Calculated properties

compound; space group; theory; net magnetic moment [μB/atom]
Rb₂PbRhCl₈; No. 2; r²SCAN+rVV10; 0.00
NpP₂S₆; No. 84; r²SCAN+rVV10; 0.00
C₁₂H₁₀CuN₆S₂; No. 15; r²SCAN+rVV10; 0.00
V₆FePt; No. 38; DFT-r2SCAN; 0.18